amorphous InGaZnO4 of low density (5.53 g/cm³), Ga atom (bonded to 4 O; 3.58 Å from the defect) at interstitial H (charge -1; as H on metal; nearest metals In at 1.8 Å, In at 2.3 Å, Ga at 3.2 Å, Zn at 3.5 Å and Ga at 3.5 Å) by DFT-r2SCAN (remark: not checked against measurements; a learned potential made the glass; usually not the lowest form at this charge; without the cell's charged background, about 0.2 eV higher per unit of positive charge; with the core hole its sign may differ) -> Ga 1s XPS binding energy shift (initial-state approximation) referenced to the mean of all Ga sites in the defect-free film -0.06 eV, change in the atom's initial-state Ga 1s binding energy on introducing the defect -0.17 eV